Relaxed structures from a DFT study of these cases:
- P on Si's site with added H near the interface of SiO2 on the polar faces of 4H-SiC
- P on Si's site near the interface of SiO2 on the polar faces of 4H-SiC

They can include metastable forms and reference structures, such as a clean host or a free molecule. Learned potentials proposed many of the starting structures, and made any amorphous part.

A periodic cell (C91H9O63PSi119, charge +2), relaxed in HSE06:
283
Lattice="11.0972 0 0 -0.4268 11.089 0 -0.8096 0.6209 25.9901" pbc="T T T"
C 4.059 4.633 0.513
C 3.168 7.622 0.636
C 7.965 1.045 0.748
C 4.936 1.634 0.662
C 0.97 5.299 0.736
C 6.156 6.861 0.714
C 8.273 9.03 0.714
C 10.851 0.113 0.782
C 1.888 2.381 0.776
C 10.015 3.05 0.808
C 7.034 3.889 0.793
C 9.186 6.066 0.819
C 0.183 8.288 0.82
C 5.308 9.815 0.795
C 2.319 10.56 0.774
Si 3.629 2.898 1.239
Si 2.752 5.85 1.177
Si 5.736 5.128 1.298
Si 4.877 8.083 1.337
Si 1.896 8.817 1.349
Si 7.036 10.326 1.28
Si 1.46 0.661 1.388
Si 6.599 2.175 1.36
Si 0.607 3.578 1.396
Si 8.739 4.318 1.401
Si -0.225 6.583 1.446
Si 7.854 7.32 1.354
Si 9.981 9.499 1.384
Si 4.036 11.042 1.367
Si 9.635 1.364 1.51
C 2.753 5.841 3.139
C 3.623 2.898 3.174
C 5.731 5.109 3.206
C 7.878 7.316 3.244
C 4.881 8.069 3.228
C 1.908 8.802 3.242
C 7.037 10.311 3.207
C 1.47 0.667 3.272
C 9.604 1.388 3.349
C 6.598 2.151 3.251
C 0.62 3.608 3.279
C 8.738 4.356 3.28
C -0.22 6.568 3.304
C 10 9.519 3.272
C 4.039 11.035 3.251
Si 5.313 3.386 3.844
Si 2.342 4.123 3.824
Si 4.452 6.337 3.824
Si 6.597 8.568 3.835
Si 6.175 0.43 3.863
Si 3.188 1.178 3.851
Si 0.213 1.895 3.925
Si 8.301 2.633 3.898
Si 10.446 4.842 3.9
Si 7.44 5.592 3.858
Si 1.498 7.069 3.853
Si 9.583 7.801 3.889
Si 3.61 9.305 3.861
Si 0.622 10.024 3.875
Si 8.73 10.752 3.903
C 2.341 4.121 5.747
C 4.46 6.336 5.739
C 6.599 8.56 5.746
C 6.176 0.422 5.764
C 3.189 1.171 5.757
C 0.204 1.896 5.807
C 8.301 2.634 5.79
C 5.317 3.379 5.753
C 10.443 4.846 5.789
C 7.447 5.592 5.762
C 1.492 7.069 5.759
C 9.588 7.804 5.779
C 3.612 9.302 5.761
C 0.628 10.026 5.773
C 8.731 10.759 5.792
Si 1.489 0.664 6.385
Si 9.585 1.402 6.392
Si 6.59 2.144 6.383
Si 3.617 2.889 6.373
Si 0.637 3.624 6.388
Si 8.73 4.36 6.383
Si 5.738 5.102 6.364
Si 2.765 5.84 6.372
Si -0.22 6.574 6.376
Si 7.875 7.32 6.364
Si 4.889 8.064 6.353
Si 1.912 8.795 6.375
Si 10.019 9.53 6.382
Si 7.02 10.278 6.38
Si 4.041 11.027 6.374
C 1.49 0.665 8.28
C 9.586 1.405 8.287
C 6.591 2.141 8.29
C 3.62 2.881 8.277
C 0.635 3.622 8.289
C 8.735 4.358 8.282
C 5.741 5.099 8.27
C 2.762 5.84 8.277
C -0.223 6.574 8.275
C 7.877 7.322 8.262
C 4.89 8.064 8.255
C 1.912 8.793 8.276
C 10.024 9.534 8.272
C 7.019 10.282 8.278
C 4.041 11.024 8.28
Si 7.878 0.916 8.9
Si 4.888 1.653 8.925
Si 1.921 2.391 8.899
Si 10.022 3.127 8.896
Si 7.024 3.865 8.886
Si 4.031 4.602 8.894
Si 1.059 5.346 8.9
Si 9.16 6.087 8.872
Si 6.162 6.832 8.862
Si 3.194 7.564 8.893
Si 0.205 8.296 8.886
Si 8.309 9.053 8.864
Si 5.311 9.785 8.888
Si 2.34 10.52 8.893
Si -0.648 11.262 8.88
C 7.884 0.917 10.821
C 1.93 2.391 10.802
C 10.027 3.121 10.818
C 7.029 3.861 10.794
C 4.027 4.602 10.799
C 1.058 5.341 10.814
C 9.15 6.084 10.784
C 6.159 6.836 10.758
C 3.2 7.568 10.813
C 0.204 8.285 10.788
C 8.311 9.063 10.757
C 5.311 9.788 10.802
C 2.34 10.518 10.788
C -0.643 11.261 10.771
C 4.89 1.65 10.869
Si 5.736 5.104 11.349
Si 7.863 7.343 11.312
Si 1.491 0.665 11.379
Si 9.61 1.382 11.405
Si 6.609 2.146 11.444
Si 0.653 3.605 11.411
Si 8.736 4.353 11.365
Si 2.767 5.846 11.429
Si -0.237 6.56 11.392
Si 4.905 8.07 11.41
Si 1.91 8.8 11.4
Si 10.031 9.536 11.359
Si 7.019 10.274 11.375
Si 3.61 2.898 11.482
Si 4.024 10.997 11.46
C 1.494 0.666 13.237
C 5.721 5.113 13.2
C 7.824 7.414 13.196
C 10.039 9.527 13.238
C 9.623 1.361 13.339
C 0.652 3.582 13.317
C 8.647 4.444 13.288
C 2.769 5.883 13.338
C -0.275 6.534 13.317
C 1.901 8.8 13.277
C 7.003 10.245 13.296
C 6.626 2.141 13.398
C 4.968 8.091 13.398
C 4.017 10.979 13.391
C 3.612 2.92 13.46
Si 10.457 4.775 13.827
Si 7.356 5.702 13.806
Si 9.581 7.818 13.819
Si 8.376 2.614 13.857
Si 4.507 6.317 13.91
Si 1.44 7.101 13.905
P 6.644 8.585 13.865
Si 0.64 10.045 13.868
Si 8.756 10.717 13.885
Si 6.136 0.407 13.98
Si 3.164 1.147 13.956
Si 0.254 1.848 13.963
Si 5.364 3.433 13.954
Si 2.29 4.197 14.025
Si 3.555 9.24 14.047
C 9.178 3.939 14.858
H 7.364 5.809 15.275
H 1.267 7.176 15.348
O 9.435 7.891 15.44
O 6.91 8.582 15.431
O 4.747 6.175 15.522
O 0.655 10.211 15.506
O 8.7 10.477 15.512
O 6.07 0.385 15.583
O 2.947 1.013 15.576
O 0.432 1.654 15.611
O 5.608 3.687 15.558
O 1.933 4.507 15.613
H 8.629 4.46 15.634
O 3.329 8.924 15.642
Si 8.43 8.986 16.091
Si 1.521 0.537 16.214
Si 5.181 4.942 16.504
H 10.413 1.847 17.108
Si 2.377 5.123 17.073
O 2.432 6.739 17.067
Si 3.064 8.236 17.121
Si 6.212 0.711 17.16
O 7.449 1.733 17.295
O 3.854 4.524 17.31
O 8.616 8.902 17.645
O 4.874 1.431 17.717
O 6.227 5.334 17.651
O 4.523 8.167 17.788
O 1.206 11.489 17.803
O 10.004 1.538 17.921
O 6.056 10.361 17.858
O 2.069 9.104 18.044
O 1.497 4.572 18.3
Si 8.593 2.15 18.369
O 8.683 3.777 18.433
O 8.913 6.464 18.67
Si 5.542 9.047 18.671
Si 8.338 7.954 18.939
Si 1.46 10.32 18.937
Si 4.539 2.203 19.115
O 6.733 8.04 19.084
O 2.985 2.607 19.238
O 5.483 3.469 19.335
Si 5.861 5.03 19.251
Si 8.683 5.048 19.447
Si 1.877 3.702 19.64
O 0.046 10.011 19.629
H 4.797 5.898 19.745
O 8.161 1.466 19.763
O 4.81 9.55 19.992
O 7.215 5.202 20.11
O 0.529 2.987 20.167
O 9.04 8.589 20.218
O 2.486 10.673 20.152
O 4.951 1.157 20.259
O 9.785 4.82 20.589
Si 4.031 10.775 20.679
Si 10.077 9.679 20.802
O 2.428 4.656 20.851
Si 8.661 1.159 21.27
Si -0.514 3.582 21.272
O 9.225 10.964 21.282
O 9.54 2.448 21.718
O 1.054 6.693 21.753
O -0.253 8.998 22.049
O 7.337 0.934 22.19
Si 1.654 5.242 22.163
O 4.503 10.697 22.22
O 0.41 4.212 22.46
Si 0.197 7.628 22.759
Si 5.621 11.531 23.068
O 9.979 6.783 23.221
O 2.535 5.485 23.497
O 5.229 1.572 23.848
O 1.15 7.925 24.037
O 8.835 4.461 24.133
O 4.122 3.7 24.244
O 9.756 2.032 24.337
O 5.074 5.995 24.325
O 3.936 8.187 24.286
O 6.679 8.245 24.306
O 6.167 10.648 24.291
O 2.629 1.585 24.387
O 2.383 10.12 24.353
O 8.712 10.378 24.359
O 0 11.25 24.355
Si 9.595 5.876 24.495
Si 3.678 5.174 24.609
Si 4.082 2.205 24.764
Si 5.318 7.515 24.834
Si 2.44 8.564 24.772
Si 7.315 9.674 24.846
Si 1.5 11.324 24.919
Si 9.632 11.63 24.906
Si 8.798 3.121 25.07
O -0.094 5.667 25.316
O 7.45 2.14 25.364
O 8.561 6.764 25.379
H 0.996 3.012 25.672
H 6.256 4.498 25.689
H -0.648 8.862 25.716
H 4.47 10.447 25.692

A periodic cell (C91H9O63PSi119, charge +1, net moment 1 μB), relaxed in HSE06:
283
Lattice="11.0972 0 0 -0.4268 11.089 0 -0.8096 0.6209 25.9901" pbc="T T T"
C 4.058 4.635 0.511
C 3.167 7.625 0.634
C 7.964 1.048 0.744
C 4.934 1.635 0.66
C 0.969 5.301 0.733
C 6.155 6.864 0.712
C 8.273 9.032 0.714
C 10.85 0.115 0.779
C 1.887 2.383 0.773
C 10.014 3.053 0.804
C 7.033 3.892 0.79
C 9.185 6.069 0.815
C 0.182 8.291 0.816
C 5.305 9.818 0.793
C 2.318 10.562 0.771
Si 3.628 2.9 1.241
Si 2.751 5.852 1.177
Si 5.736 5.13 1.299
Si 4.875 8.086 1.337
Si 1.895 8.819 1.349
Si 7.034 10.328 1.28
Si 1.459 0.664 1.39
Si 6.597 2.177 1.36
Si 0.607 3.58 1.396
Si 8.738 4.321 1.4
Si -0.226 6.585 1.445
Si 7.853 7.322 1.355
Si 9.981 9.501 1.385
Si 4.034 11.045 1.369
Si 9.633 1.367 1.51
C 2.751 5.844 3.133
C 6.596 2.154 3.247
C 3.621 2.901 3.17
C 5.729 5.113 3.202
C 7.877 7.32 3.24
C 4.878 8.073 3.224
C 1.906 8.806 3.238
C 7.036 10.315 3.201
C 4.037 11.038 3.248
C 1.469 0.671 3.269
C 9.603 1.391 3.345
C 0.619 3.611 3.275
C 8.737 4.359 3.274
C -0.221 6.572 3.299
C 10 9.523 3.268
Si 5.311 3.389 3.844
Si 2.341 4.127 3.826
Si 4.449 6.341 3.824
Si 6.594 8.573 3.835
Si 6.172 0.433 3.863
Si 3.186 1.181 3.855
Si 0.211 1.898 3.926
Si 8.3 2.636 3.897
Si 10.445 4.845 3.898
Si 7.438 5.596 3.857
Si 1.497 7.073 3.853
Si 9.582 7.805 3.889
Si 3.607 9.309 3.863
Si 0.621 10.027 3.879
Si 8.728 10.754 3.903
C 5.315 3.383 5.747
C 2.342 4.126 5.742
C 4.456 6.343 5.732
C 6.595 8.567 5.738
C 6.173 0.423 5.758
C 3.187 1.175 5.757
C 0.203 1.9 5.803
C 8.299 2.636 5.781
C 10.443 4.851 5.781
C 7.444 5.597 5.753
C 1.493 7.074 5.752
C 9.587 7.809 5.773
C 3.609 9.307 5.759
C 0.626 10.031 5.773
C 8.729 10.761 5.787
Si 1.486 0.67 6.394
Si 9.583 1.404 6.393
Si 6.588 2.145 6.38
Si 3.615 2.893 6.379
Si 0.637 3.629 6.389
Si 8.729 4.365 6.379
Si 5.733 5.109 6.36
Si 2.763 5.846 6.376
Si -0.218 6.58 6.373
Si 7.87 7.327 6.359
Si 4.886 8.069 6.357
Si 1.91 8.8 6.382
Si 10.017 9.534 6.389
Si 7.018 10.283 6.384
Si 4.039 11.031 6.381
C 7.871 7.333 8.244
C 1.487 0.671 8.284
C 9.583 1.406 8.276
C 6.588 2.138 8.272
C 3.618 2.886 8.279
C 0.638 3.629 8.278
C 8.732 4.364 8.265
C 5.733 5.108 8.252
C 2.76 5.846 8.275
C -0.217 6.582 8.259
C 4.888 8.07 8.253
C 1.91 8.799 8.277
C 10.022 9.539 8.274
C 7.017 10.288 8.277
C 4.039 11.029 8.281
Si 9.163 6.106 8.848
Si 7.877 0.924 8.907
Si 4.89 1.658 8.935
Si 1.916 2.4 8.911
Si 10.026 3.127 8.885
Si 7.009 3.865 8.861
Si 4.03 4.609 8.899
Si 1.055 5.351 8.907
Si 6.163 6.836 8.861
Si 3.193 7.569 8.899
Si 0.203 8.3 8.895
Si 8.306 9.059 8.87
Si 5.311 9.791 8.895
Si 2.338 10.526 8.902
Si -0.653 11.27 8.892
C 7.001 3.859 10.733
C 9.155 6.115 10.722
C 7.884 0.925 10.824
C 1.92 2.403 10.81
C 10.025 3.127 10.777
C 4.025 4.609 10.8
C 1.054 5.347 10.815
C 6.161 6.838 10.755
C 3.201 7.572 10.814
C 0.202 8.288 10.794
C 8.308 9.068 10.76
C 5.313 9.792 10.804
C 2.339 10.524 10.793
C -0.651 11.274 10.781
C 4.895 1.656 10.875
Si 8.712 4.38 11.263
Si 5.743 5.1 11.35
Si 7.871 7.341 11.314
Si 1.486 0.674 11.391
Si 9.602 1.411 11.433
Si 0.629 3.616 11.435
Si 2.764 5.848 11.437
Si -0.25 6.554 11.41
Si 4.909 8.071 11.413
Si 1.908 8.803 11.407
Si 10.029 9.545 11.37
Si 7.023 10.283 11.384
Si 6.622 2.164 11.467
Si 3.607 2.903 11.488
Si 4.028 11.004 11.467
C 8.677 4.419 13.06
C 1.497 0.668 13.247
C 5.752 5.103 13.205
C 7.839 7.387 13.204
C 10.038 9.538 13.248
C 0.622 3.599 13.343
C 2.779 5.88 13.344
C -0.288 6.508 13.328
C 1.904 8.794 13.282
C 7.012 10.241 13.302
C 9.611 1.399 13.367
C 6.664 2.162 13.418
C 4.978 8.085 13.397
C 4.031 10.983 13.394
C 3.609 2.923 13.457
Si 7.453 5.609 13.779
Si 9.594 7.811 13.818
Si 8.446 2.788 13.947
Si 10.303 4.717 13.906
Si 4.533 6.304 13.908
Si 1.425 7.083 13.899
P 6.66 8.567 13.862
Si 0.643 10.044 13.869
Si 8.759 10.748 13.895
Si 6.159 0.429 13.979
Si 3.17 1.15 13.953
Si 0.246 1.859 13.972
Si 5.374 3.422 13.951
Si 2.27 4.194 14.021
Si 3.564 9.238 14.042
C 9.44 3.735 15.304
H 7.542 5.62 15.258
H 1.273 7.171 15.345
O 9.454 7.902 15.443
O 6.92 8.569 15.432
O 4.781 6.177 15.525
O 0.676 10.198 15.512
O 8.698 10.483 15.524
O 6.075 0.382 15.587
O 2.963 1.01 15.578
O 0.441 1.633 15.626
O 5.575 3.668 15.567
O 1.97 4.493 15.625
O 3.346 8.928 15.645
Si 8.437 8.983 16.084
Si 1.539 0.529 16.208
H 9.409 3.828 16.381
Si 5.197 4.938 16.502
H 10.381 1.751 17.103
Si 2.394 5.125 17.071
O 2.436 6.742 17.068
Si 3.073 8.234 17.112
Si 6.207 0.704 17.158
O 7.434 1.73 17.329
O 3.876 4.553 17.344
O 8.613 8.888 17.644
O 4.866 1.416 17.728
O 6.249 5.316 17.656
O 4.526 8.159 17.796
O 1.222 11.483 17.804
O 6.054 10.356 17.865
O 9.994 1.508 17.951
O 2.082 9.097 18.051
O 1.509 4.58 18.304
Si 8.584 2.122 18.397
O 8.688 3.746 18.507
O 8.91 6.45 18.698
Si 5.545 9.041 18.672
Si 8.339 7.947 18.937
Si 1.47 10.315 18.932
Si 4.538 2.197 19.119
O 6.735 8.037 19.097
O 2.983 2.601 19.247
Si 5.856 5.022 19.246
O 5.481 3.46 19.349
Si 8.671 5.042 19.484
Si 1.88 3.705 19.636
O 0.055 10.01 19.63
H 4.792 5.893 19.734
O 8.151 1.429 19.787
O 4.816 9.545 19.998
O 7.197 5.2 20.132
O 0.522 3.003 20.164
O 9.046 8.588 20.215
O 2.489 10.665 20.158
O 4.947 1.157 20.272
O 9.771 4.83 20.635
Si 4.034 10.769 20.68
Si 10.085 9.673 20.798
O 2.433 4.647 20.858
Si 8.668 1.143 21.286
Si -0.515 3.582 21.28
O 9.237 10.952 21.302
O 9.547 2.438 21.72
O 1.056 6.682 21.755
O -0.243 8.99 22.044
O 7.347 0.925 22.213
Si 1.658 5.232 22.166
O 4.507 10.69 22.224
O 0.417 4.2 22.47
Si 0.201 7.622 22.756
Si 5.62 11.526 23.074
O 9.979 6.782 23.22
O 2.536 5.483 23.501
O 5.226 1.57 23.848
O 1.153 7.92 24.035
O 8.834 4.461 24.129
O 4.126 3.701 24.244
O 9.757 2.034 24.337
O 5.072 5.997 24.323
O 3.936 8.19 24.285
O 6.678 8.246 24.304
O 6.159 10.646 24.302
O 2.628 1.586 24.385
O 2.378 10.12 24.35
O 8.708 10.382 24.358
O -0.002 11.251 24.353
Si 9.594 5.876 24.493
Si 3.679 5.174 24.612
Si 4.081 2.205 24.765
Si 5.317 7.518 24.834
Si 2.439 8.565 24.772
Si 7.313 9.675 24.849
Si 1.498 11.326 24.919
Si 9.631 11.632 24.907
Si 8.798 3.123 25.07
O -0.095 5.669 25.313
O 7.449 2.143 25.36
O 8.559 6.764 25.375
H 0.995 3.013 25.669
H 6.255 4.5 25.685
H -0.649 8.866 25.712
H 4.467 10.45 25.691

A periodic cell (C91H9O63PSi119), relaxed in HSE06:
283
Lattice="11.0972 0 0 -0.4268 11.089 0 -0.8096 0.6209 25.9901" pbc="T T T"
C 4.055 4.631 0.51
C 7.957 1.046 0.738
C 4.931 1.628 0.651
C 0.964 5.296 0.73
C 6.152 6.86 0.715
C 3.17 7.623 0.65
C 8.268 9.029 0.71
C 10.844 0.111 0.777
C 1.88 2.377 0.766
C 10.006 3.05 0.8
C 7.025 3.887 0.788
C 9.178 6.065 0.813
C 0.177 8.286 0.813
C 5.3 9.813 0.787
C 2.313 10.557 0.766
Si 3.622 2.892 1.234
Si 2.746 5.848 1.177
Si 5.729 5.126 1.301
Si 4.873 8.083 1.344
Si 7.028 10.325 1.275
Si 1.453 0.658 1.386
Si 6.589 2.172 1.358
Si 0.599 3.575 1.392
Si 8.729 4.317 1.398
Si -0.233 6.58 1.442
Si 7.849 7.319 1.356
Si 1.889 8.816 1.351
Si 9.975 9.497 1.384
Si 4.028 11.039 1.365
Si 9.626 1.363 1.505
C 2.737 5.836 3.128
C 6.581 2.146 3.242
C 3.608 2.892 3.162
C 5.715 5.106 3.199
C 7.864 7.314 3.237
C 4.867 8.068 3.224
C 1.892 8.8 3.237
C 7.022 10.308 3.193
C 4.022 11.031 3.243
C 1.456 0.663 3.264
C 9.589 1.383 3.338
C 0.606 3.602 3.269
C 8.723 4.352 3.269
C -0.234 6.566 3.294
C 9.987 9.516 3.263
Si 5.295 3.38 3.842
Si 2.328 4.118 3.821
Si 4.434 6.335 3.822
Si 6.58 8.567 3.835
Si 6.157 0.423 3.861
Si 3.171 1.173 3.855
Si 0.197 1.889 3.923
Si 8.284 2.627 3.892
Si 10.432 4.838 3.894
Si 7.424 5.589 3.854
Si 1.484 7.066 3.851
Si 9.569 7.798 3.889
Si 3.593 9.302 3.865
Si 0.604 10.021 3.881
Si 8.712 10.745 3.899
C 5.292 3.371 5.74
C 2.323 4.115 5.731
C 7.423 5.587 5.744
C 4.433 6.334 5.724
C 1.474 7.066 5.745
C 6.571 8.558 5.732
C 6.15 0.408 5.751
C 3.163 1.165 5.757
C 0.181 1.889 5.796
C 8.278 2.623 5.771
C 10.424 4.841 5.771
C 9.567 7.8 5.769
C 3.586 9.297 5.756
C 0.601 10.024 5.772
C 8.705 10.747 5.778
Si 1.461 0.661 6.402
Si 9.559 1.387 6.384
Si 6.564 2.128 6.372
Si 3.591 2.884 6.382
Si 0.62 3.62 6.38
Si 8.708 4.352 6.37
Si 5.708 5.101 6.352
Si 2.74 5.833 6.375
Si -0.235 6.571 6.368
Si 7.845 7.32 6.355
Si 4.863 8.059 6.36
Si 1.885 8.792 6.382
Si 9.991 9.524 6.396
Si 6.995 10.27 6.389
Si 4.015 11.019 6.383
C 8.707 4.347 8.248
C 5.699 5.1 8.232
C -0.237 6.574 8.244
C 7.838 7.324 8.228
C 1.452 0.662 8.293
C 9.552 1.381 8.256
C 6.555 2.116 8.253
C 3.586 2.876 8.28
C 0.618 3.619 8.259
C 2.729 5.829 8.268
C 4.858 8.055 8.252
C 1.876 8.792 8.27
C 9.986 9.528 8.279
C 6.989 10.272 8.277
C 4.006 11.014 8.277
Si 6.966 3.848 8.826
Si 9.137 6.106 8.819
Si 7.849 0.91 8.908
Si 4.855 1.643 8.932
Si 1.883 2.392 8.924
Si 10.013 3.094 8.852
Si 4.005 4.599 8.907
Si 1.023 5.337 8.909
Si 6.138 6.82 8.866
Si 3.151 7.555 8.892
Si 0.169 8.293 8.9
Si 8.271 9.038 8.892
Si 5.28 9.778 8.901
Si 2.305 10.514 8.91
Si -0.692 11.257 8.909
C 10.019 3.077 10.717
C 6.953 3.835 10.674
C 9.129 6.11 10.666
C 7.847 0.912 10.815
C 1.875 2.399 10.83
C 4.003 4.599 10.812
C 1.013 5.331 10.82
C 6.134 6.817 10.755
C 3.141 7.553 10.783
C 0.158 8.287 10.793
C 8.265 9.036 10.785
C 5.274 9.775 10.798
C 2.296 10.514 10.8
C -0.701 11.261 10.804
C 4.848 1.641 10.859
Si 8.7 4.344 11.088
Si 1.44 0.664 11.407
Si 6.574 2.152 11.438
Si 5.739 5.082 11.364
Si 2.727 5.834 11.439
Si -0.297 6.553 11.4
Si 7.844 7.293 11.364
Si 4.849 8.042 11.388
Si 1.864 8.787 11.41
Si 9.977 9.531 11.402
Si 6.985 10.266 11.41
Si 9.55 1.405 11.464
Si 3.568 2.892 11.494
Si 0.569 3.609 11.461
Si 3.994 10.988 11.468
C 8.701 4.334 12.813
C 5.782 5.067 13.238
C 1.442 0.663 13.264
C 2.746 5.854 13.345
C -0.342 6.529 13.304
C 7.829 7.291 13.263
C 4.867 8.034 13.276
C 1.849 8.782 13.29
C 9.978 9.542 13.28
C 6.968 10.232 13.294
C 6.59 2.159 13.365
C 0.524 3.612 13.419
C 3.994 10.967 13.395
C 9.531 1.415 13.46
C 3.549 2.911 13.457
Si 10.151 4.785 13.849
Si 7.589 5.429 13.785
Si 8.316 2.871 13.875
Si 5.319 3.402 13.941
Si 4.525 6.286 13.885
Si 1.379 7.062 13.899
Si 9.537 7.815 13.876
P 6.538 8.508 13.898
Si 0.588 10.032 13.886
Si 6.137 0.417 13.966
Si 3.13 1.133 13.956
Si 0.187 1.851 14.002
Si 2.214 4.191 14.043
Si 3.535 9.201 14.01
Si 8.676 10.713 13.976
C 8.669 4.403 15.13
H 1.244 7.134 15.351
O 4.819 6.177 15.509
O 9.524 7.913 15.503
O 0.645 10.195 15.531
O 6.082 0.454 15.582
O 2.934 1.003 15.585
O 5.512 3.636 15.561
O 3.391 8.924 15.632
O 8.646 10.396 15.599
O 0.413 1.636 15.657
O 1.984 4.51 15.657
H 6.648 8.311 15.852
Si 1.515 0.522 16.225
H 8.645 4.447 16.214
Si 8.663 8.965 16.399
Si 5.204 4.926 16.488
O 7.188 8.355 16.674
Si 6.239 0.819 17.142
H 10.417 1.805 17.082
Si 2.427 5.164 17.085
O 2.527 6.777 17.085
Si 3.189 8.264 17.125
O 7.468 1.852 17.312
O 3.899 4.575 17.368
O 6.29 5.281 17.62
O 4.899 1.547 17.705
O 4.665 8.22 17.778
O 1.221 11.471 17.82
O 10.029 1.57 17.933
O 9.237 9.006 17.9
O 6.104 10.526 17.914
O 2.188 9.121 18.066
O 1.539 4.628 18.323
Si 8.629 2.193 18.386
O 8.751 3.812 18.522
Si 5.727 9.116 18.623
O 9.009 6.507 18.747
Si 1.543 10.321 18.949
Si 8.578 8.047 19.046
Si 4.572 2.255 19.13
Si 5.895 5.076 19.22
O 6.981 8.274 19.202
O 3.007 2.629 19.28
O 5.476 3.536 19.422
Si 8.718 5.104 19.502
Si 1.907 3.743 19.646
H 4.859 6.005 19.662
O 0.173 10.013 19.732
O 8.213 1.481 19.778
O 4.913 9.562 19.948
O 7.229 5.267 20.112
O 2.583 10.703 20.142
O 5.027 1.185 20.239
O 0.545 3.047 20.173
O 9.233 8.504 20.437
Si 4.138 10.78 20.627
O 9.78 4.861 20.686
O 2.454 4.692 20.869
Si -0.896 9.7 20.901
Si 8.719 1.165 21.274
Si -0.49 3.611 21.296
O 9.295 10.979 21.304
O 9.591 2.454 21.74
O 1.066 6.72 21.78
O 7.398 0.945 22.21
Si 1.673 5.266 22.173
O -0.126 9.089 22.192
O 4.575 10.701 22.186
O 0.444 4.226 22.488
Si 0.226 7.648 22.806
Si 5.66 11.543 23.054
O 9.986 6.814 23.235
O 2.557 5.504 23.506
O 5.242 1.576 23.828
O 8.832 4.467 24.122
O 1.168 7.864 24.108
O 4.123 3.698 24.243
O 9.748 2.035 24.34
O 5.084 5.994 24.331
O 3.943 8.191 24.296
O 6.677 8.251 24.305
O 2.364 10.101 24.346
O 6.179 10.663 24.295
O 2.644 1.569 24.374
O 8.719 10.374 24.36
O -0.001 11.271 24.351
Si 9.591 5.882 24.487
Si 3.688 5.173 24.615
Si 4.093 2.197 24.752
Si 5.322 7.516 24.84
Si 2.449 8.556 24.797
Si 7.317 9.677 24.846
Si 1.5 11.319 24.913
Si 9.629 11.634 24.906
Si 8.79 3.128 25.065
O -0.106 5.652 25.314
O 7.438 2.151 25.355
O 8.551 6.763 25.372
H 0.985 3.006 25.662
H 6.245 4.495 25.685
H -0.654 8.863 25.709
H 4.461 10.441 25.685
